Calculated properties

| Formula | Case | Theory | Remark | ¹¹⁵In quadrupolar coupling constant C_Q [MHz] |
|---|---|---|---|---|
| a-InGaZnO4 | In atom (bonded to 6 O; 3.42 Å from the defect) at an O vacancy holding two H (charge 0; as two H on metals; the missing O was bonded to 2 In and 1 Zn; nearest metals In at 2.0 Å, In at 2.4 Å, Zn at 3.2 Å, Ga at 3.3 Å and Ga at 3.6 Å) | HSE06 on r2SCAN geometries | such values missed their lab check, which had only other elements; a learned potential made the glass; the sign means little, as η is near 1 | -263 |